LaScAgGa, (110)-oriented film, approximately 13 Å thick; hybrid DFT (HSE06); theoretical Eg 0.00 eV
ScBiSe3 [P21/m]; DFT (PBEsol); average electron effective mass 0.54 m_e
tetragonal BaYBi [I4/mmm], (1 0 0) facet, thickness t = 9.8 Å; DFT (r2SCAN); nearest-neighbor distance averaged over all atoms 3.408 Å; height difference between the highest and lowest nuclei in the film 8.067 Å; shortest interatomic distance d_min 3.259 Å
triclinic MgGa2Se2Te2 [P1]; DFT (PBEsol); atomic volume 28.2 Å³ per atom
monoclinic Li3Ag3Au5 [Cm]; DFT (r2SCAN); calculated density 12.18 g/cm3; nearest-neighbor distance averaged over all atoms 2.815 Å; lattice constant a 9.023 Å; lattice constant b 4.056 Å; c lattice constant 10.24 Å; β (conventional cell) 104.9 degrees
cubic TiF3 [Pm-3m]; MS1; DOS within ~0.4 eV of EF 0.543 states/eV per atom; electron spin polarization in an energy window around EF 99.99 %; largest on-site spin moment 0.948 μ_B
tetragonal SrAg6Sn2 [P4/mmm], Cu incorporated on the Ag sublattice (CuAg) (14-fold site), 1/24 substitution; GAM; DOS within ~0.4 eV of EF 0.330 states/eV per atom
rhombohedral Sc3C [R-3m], (11-20) facet, thickness t = 8.2 Å; hybrid DFT (HSE06) (remark: doubtful: it includes the strain energy of another functional's geometry); specific surface energy 1.57 J/m²
tetragonal MgZr4N5 [I4/m], neutral N vacancy (VN) (next to 2 Mg and 4 Zr), 30-atom host supercell; MS0; DOS within ~0.4 eV of EF 0.232 states/eV per atom
GeSbTe3 [R3m], sheet, 1 layer; hybrid DFT (HSE06) (remark: doubtful); E_vac − EF 5.00 eV
hexagonal FrCsMn2Br6 [P-6m2]; DFT (PBEsol) (remark: not the ground state); theoretical Eg 0.87 eV
hexagonal Sc3RuCo2Sn3 [P-62m], (10-10) facet, thickness t = 6.4 Å; BEEF-vdW (remark: doubtful: it includes the strain energy of another functional's geometry); specific surface energy 1.49 J/m²